Calculated properties

When Ru(CH2CHCHCH2)(PhEt) adsorbed on Ru(10-15) (PhEt: ethylbenzene) is calculated with optB88-vdW//rev-vdW-DF2 (remark: the same calculation in rev-vdW-DF2 missed its lab check), the adsorption energy (negative if bound) is -4.45 eV and the formation energy (against Ru(s), CH4(g) and H2(g)) is 8.58 eV. We ran RPBE on a single Ru adatom on Ta(110) with Sb in a quarter of its top layer (remark: the same calculation in r2SCAN+rVV10 missed its lab check on metal adatoms; probably depends on the cell's size; the added element's arrangement is assumed) and found that its adsorption energy from the free atom (negative if bound) is -5.931 eV.